{"compound": "N occupying the oxygen site in amorphous 1:3:2 In-Ga-Zn oxide", "system": "first shell of the O site before the defect is introduced: Ga at 1.84 Å, Zn at 1.88 Å, In at 2.22 Å", "method": "HISS", "remark": "a learned potential made the glass; not checked against measurements, and a related check on crystals missed; one site in one model", "energy of the oxygen vacancy filling reaction with half a molecule of N2 (defect charge 0 unfilled and -1 filled, Fermi level at the conduction band minimum, negative if favoured) [eV]": -1.23, "energy of the oxygen vacancy filling reaction with half a molecule of N2 (defect charge +2 unfilled and -1 filled, Fermi level at the conduction band minimum, negative if favoured) [eV]": -2.68}
{"compound": "CuAl2 (copper dialuminide)", "space_group": "I4/mcm, No. 140", "system": "(101) slab, outer planes as cut: Al/Cu/Al/Al at depths of 0.0/0.3/0.7/1.9 Å, axes: 6.0 × 6.0 × 4.9 Å", "method": "rev-vdW-DF2", "remark": "not checked against measurements", "surface energy γ [J/m²]": 1.26}
{"compound": "non-crystalline Si3N4 with 4.3 surface NH2 and 4.3 surface NH per square nanometer", "system": "reaction [C2H3O2]* + TiCl4 → Cl* + [C2H3O2]TiCl3 at a full inhibitor layer of acetic acid (bound by AcOH + NH2* → C2H3O2* + NH3; 4.3 per nm²), less one molecule per cell,, in-plane cell area 1.16 nm², pressure of the gas 10 Pa", "method": "transition-state theory on rev-vdW-DF2//r2SCAN+rVV10", "remark": "not checked against measurements; its edge-sharing tetrahedra may be unusually reactive; one patch of a glass that a learned potential made; the slab has a lower form; with estimated vibrations", "lg(k/s⁻¹) for the reaction starting from the adsorbed state, 250 °C": -6.9}
{"compound": "a Si dangling bond (backed by three O) near the interface of SiO2 on the polar faces of 4H-SiC", "system": "4.6 Å into the amorphous SiO2 from interface 1, the Si face, (0001), of 4H-SiC against SiO2, total charge 0, reaction: Si-H → bare Si + H on a nearby anion", "method": "r2SCAN + transition-state theory with a kT/h prefactor", "remark": "one path at one site in one model; the same calculation in HSE06 missed its lab check", "log10 of the ZPE-corrected forward rate constant in s⁻¹ at 125 °C": -32.2, "log10 of the ZPE-corrected forward rate constant in s⁻¹ at 400 °C": -13.5, "log10 of the backward rate constant in s⁻¹, including ZPE correction, at 125 °C": -1.1, "log10 of the backward rate constant in s⁻¹, including ZPE correction, at 400 °C": 4.9}